HSEsol gives the (001) face of monoclinic InTaO4 (indium tantalate) (#12) (19.9 Å thick layer) a calculated minimum direct energy gap of 4.450 eV. DFT (r2SCAN) gives monoclinic ScNi9In2 (#12) an a-axis lattice constant of 8.308 Å, a lattice parameter b of 4.798 Å and a c lattice constant of 8.292 Å. HSE06+D3(BJ) predicts that the point defect Mo_V^0 (site 1 of 2) in trigonal ordered VW0.5Mo0.5S4 (#156) (36 atoms per supercell, pure elements as reference) (remark: doubtful: it includes the strain energy of another functional's geometry) has a defect formation enthalpy ΔH_f of 0.70 eV. DFT-PBEsol gives the rhombohedral V3Ru4Zn(11-20) surface (#166) (10.5 Å thick layer) a surface energy σ of 2.78 J/m². DFT (r2SCAN) gives the monoclinic ordered GaP0.2As0.6Sb0.2(010) surface (#8) (8.1 Å thick layer) a surface energy σ of 0.66 J/m². DFT-PBEsol gives the point defect W_Sr (12-fold site) in Ruddlesden–Popper Sr3Ti2O7 (#139) (site fraction 1/12) (remark: doubtful: the cell isn't fully relaxed) a M_tot per cell of 3.556 Bohr magnetons and a max. atomic spin moment m_s of 1.469 Bohr magnetons. PET-MAD-S 1.6 (machine-learned potential) gives the tetragonal ScHfIr2(110) surface (#123) (11.0 Å thick layer) a surface energy σ of 1.98 J/m². DFT (r2SCAN) gives a neutral Zn vacancy (site 2 of 3) in Ca2MgZn4Al3 (P-4m2) (30-atom cell) an average outward displacement of the defect's nearest neighbors of -0.678 Å and a maximum host-atom displacement of 0.680 Å. DFT-PBEsol predicts that CuHfP2 (P4/nmm) has an elastic stiffness constant C33 of 230.8 GPa, an elastic stiffness constant C44 of 69.33 GPa, a VRH Poisson's ratio of 0.293, a v_L (polycrystal) of 5.368 km s⁻¹, a shear sound speed (polycrystalline) of 2.903 km s⁻¹ and a Debye characteristic temperature from elastic data of 396.5 K. hybrid DFT (HSE06) gives tetragonal Ta2Cr (#139) (remark: doubtful: it includes the strain energy of another functional's geometry) a ΔH_f of 0.26 eV per atom. vdW-DF3-opt1 gives the tetragonal NbIr2Cu(100) surface (#139) (7.9 Å thick layer) a density of states N(E) averaged over approximately E_F ± 0.2 eV of 0.892 states/eV per atom. HSEsol gives Mg2Cd3O5 (Imm2) a calculated band gap E_g of 1.97 eV. DFT-PBEsol gives the hexagonal SrZnOTe(11-20) surface (#186) (8.3 Å thick layer) a calculated minimum direct energy gap of 2.536 eV. HISS gives rhombohedral RbTbS2 (#166) a calculated band gap E_g of 3.74 eV. DFT (r2SCAN) gives the tetragonal Fe2Co(110) surface (#139) (4.0 Å thick layer) an average nearest-neighbor distance ⟨d_NN⟩ of 2.360 Å, a z_max − z_min of the slab's atomic positions of 1.949 Å and a shortest interatomic distance of 2.360 Å. DFT (r2SCAN) gives the (110) surface of In2GeTe (I-42d) (9.0 Å film) an ionization energy of 4.82 eV.